DFT results

DFT (r2SCAN) predicts that Ti2NiPtSn2 (Pm) has an effective hole mass parallel to b of 1.2 m_0, an effective mass of holes in the a direction of 1.5 m_0 and a mh* (⊥ ab plane) of 9.4 m_0.
r2SCAN+rVV10 predicts that monoclinic Fe₂VSe₃ (P2₁/m) has an effective hole mass parallel to b of 0.20 m_0 and an effective mass of holes in the a direction of 1.8 m_0.